Computed values

the nitrogen-on-oxygen substitutional defect in amorphous indium-gallium-zinc oxide (In:Ga:Zn molar ratio of 2:2:1) (at an O site originally bonded to Ga at 1.79 Å, In at 2.10 Å, In at 2.12 Å) was studied in DFT (r2SCAN) (remark: a learned potential made the glass; not checked against measurements, and a related check on crystals missed; a single hole may be bound too weakly; one site in one model), where its effective two-electron correlation energy (U_eff) equals 1.26 eV. Within HISS, substitutional N on the O site in amorphous In-Ga-O (In:Ga = 1:1) (at an O site originally bonded to Ga at 1.84 Å, Ga at 1.84 Å, In at 2.18 Å) (remark: a learned potential made the glass; not checked against measurements, and a related check on crystals missed; a single hole may be bound too weakly; one site in one model; includes a lasting rearrangement of the glass) is found to have an effective two-electron correlation energy (U_eff) of 0.33 eV. Within DD-PBE0, an interstitial O2 in amorphous InGaZnO_x (In:Ga:Zn = 1:1:2) (at a site beside a void where it rests at charge 0 as a triplet O2 molecule, with O bonded to no metal, and O bonded to no metal) (remark: a learned potential made the glass; not checked against measurements, and a related check on crystals missed; one site in one model; includes a lasting rearrangement of the glass) is found to have an effective two-electron correlation energy (U_eff) of -0.39 eV. a Si dangling bond with three O back bonds near the interface of SiO2 on 4H-SiC{0001} polar faces (4.6 Å into the amorphous SiO2 from interface 1, the Si face, (0001), of 4H-SiC against SiO2) was studied in TASK (remark: one site in one model; the same calculation in HSE06 missed its lab check), where its effective U for charge state 0 equals 1.56 eV. V_O near the HfO2/Si(001) interface (2.7 Å into the amorphous HfO2 from interface 1, the upper (001) face of Si against HfO2, at a site bonded to 3 Hf) was studied in hybrid DFT (HSE06) (remark: one site in one model; a nearby site is lower; a lower state of another sort isn't counted; not converged with the cell's size; a lower structure may be missing; this method missed its lab check), where its effective U for charge state +1 equals -0.34 eV. the self-trapped-hole peroxide state (q = +2) in amorphous InGaZnO4 quenched at 270 K/ps (on atoms within a few Å of an O site at the top of the valence band, originally bonded to Zn at 1.94 Å, Zn at 1.99 Å, Zn at 2.00 Å, In at 2.22 Å) was studied in hybrid DFT (HSE06) (remark: a learned potential made the glass; not checked against measurements, and a related check on crystals missed; a single hole may be bound too weakly; one site in one model; includes a lasting rearrangement of the glass), where its effective two-electron correlation energy (U_eff) equals -0.86 eV. Within HISS, a Si dangling bond (backed by two Si and one O) near the interface of SiO2 on Si(001) under 1.5% biaxial tension (0.8 Å into the Si from interface 2) (remark: one site in one model; the same calculation in HSE06 failed its lab check) is found to have an effective U for charge state 0 of 1.07 eV. V_O near the a-Al2O3/a-SiO2 interface (4.4 Å into the amorphous Al2O3 from interface 1, at a site bonded to 3 Al) was studied in hybrid DFT (HSE06) (remark: one site in one model; this method missed its lab check), where its effective U for charge state -1 equals -0.24 eV. interstitial O in amorphous In-Ga-Zn oxide (In:Ga:Zn = 1:2:1) (at a site where it rests at charge 0 as a peroxide ion, with O bonded to Zn at 2.04 Å, Zn at 2.04 Å, Zn at 2.05 Å, and O bonded to Ga at 2.01 Å, In at 2.20 Å) was studied in DFT (r2SCAN) (remark: a learned potential made the glass; not checked against measurements, and a related check on crystals missed; a single hole may be bound too weakly; one site in one model; includes a lasting rearrangement of the glass), where its effective two-electron correlation energy (U_eff) equals -0.51 eV. interstitial O in amorphous Ga-Zn oxide (Ga:Zn = 1:1) (at a site where it rests at charge 0 as a peroxide ion, with O bonded to Zn at 1.96 Å, Zn at 1.98 Å, and O bonded to Ga at 1.91 Å, Zn at 2.17 Å) was studied in HSE06 (relaxed in HSE06) (remark: a learned potential made the glass; not checked against measurements, and a related check on crystals missed; one site in one model), where its effective two-electron correlation energy (U_eff) equals -0.44 eV. V_N near the Si3N4/Si(111) interface (4.2 Å into the amorphous Si3N4 from interface 2, at a site bonded to 3 Si) was studied in HISS (remark: one site in one model; includes a wider rearrangement of the stack; not converged with the cell's size; the same calculation in HSE06 missed its lab check), where its effective U for charge state 0 equals 1.13 eV. Within hybrid DFT (HSE06), a Si dangling bond (backed by two Si and one O) near the interface of HfO2/SiO2 on Si(001) (model 2) (0.6 Å into the Si from interface 4, the lower (001) face of Si against SiO2) (remark: one site in one model; this method failed its lab check) is found to have an effective U for charge state 0 of 0.93 eV.